Simulation summary

compound	symmetry	system	method	calculated band gap [eV]	lab value
Ti$_3$SiSe$_8$	C2/m, No. 12	biaxially strained by -0.8% in the (100) plane	DFT (PBEsol)	0.0	-
titania	P4$_2$/nmc, No. 137	under 8 GPa pressure	rSCAN	2.9	TiO2 (anatase, I41/amd) at ambient pressure: band gap 3.2 eV